α-cristobalite SiO2 (101) with a trimethylsiloxy grafting density of 2.4 nm⁻² and a surface OH density of 2.4 nm⁻², F atom (in CHF2; bonded to C; one of 2 alike) of reacted CF2 (turned into CHF2 (with H from the slab, on C)), coverage 0.61 per nm² by HSE06 ΔSCF on r2SCAN+rVV10 geometries (remark: not checked against measurements; one of several forms of this termination; other products may be lower) → core-level F 1s binding-energy shift (relative to F bonded to C in gaseous CF2) -3.31 eV